Simulation summary

Crystal & Case & Method & Remark & Result \\
\hline
gas-phase reaction MoCl5(NiPr2) → MoCl5 + NiPr2 & - & a collision-limit estimate on ωB97M-V//PBE0-D3(BJ) & not checked against measurements; unsure, as CCSD(T) disagrees; spin-contaminated; at the collision or kT/h limit & log10 of the upper-bound first-order rate constant (s⁻¹) in the high-pressure limit at 400 °C 13.1 \\
gaseous GaS & name: gallium monosulfide & ωB97M-V//ωB97X-D3(BJ) & - & S 3p character of the orbital vacated on vertical ionization 85 %; Ga 4p character of the orbital vacated on vertical ionization 12 %; r.m.s. radius of the orbital that loses an electron on vertical ionisation 1.4 angstrom \\
substitutional nitrogen impurity (N_O) in low-density (5.53 g cm⁻³) amorphous InGaZnO4 & O site, original bond lengths 1.88 Å (Ga) and 1.96, 2.03, 2.12 Å (Zn), Fermi energy at the CBM, relative to ½N2 and ½O2 & DD-PBE0 & a learned potential made the glass; not checked against measurements, and a related check on crystals missed; a single hole may be bound too weakly; one site in one model; includes a lasting rearrangement of the glass & E^f (q = 0) 4.65 eV \\
the gas-phase dissociative electron attachment e⁻ + ZrCl3(OtBu) → ZrCl3⁻ + OtBu & - & B2GP-PLYP-D3(BJ)//ωB97X-D3(BJ) & not checked against measurements; a ground state's spin is unsure; spin-contaminated & thermochemical threshold at 0 K 4.04 eV \\